Computed values

Within r²SCAN, AgGaAl6 in P4/mmm is found to have a Re(ε) at 633 nm of -49 and an ε″(633 nm) of 19.
Within r²SCAN+U, MnBi₂F₈ in C2/m is found to have a n(Bi 6s) per atom summed over filled states of 1.9, an occupied Bi 6s band center relative to the valence band maximum of -7.84 eV, a n(Bi 6p) per atom summed over filled states of 0.9, an occupied Bi 6p band center relative to the valence band maximum of -4.69 eV, a n(Mn 3d) per atom summed over filled states of 5.1 and an occupied Mn 3d band center relative to the valence band maximum of -1.32 eV.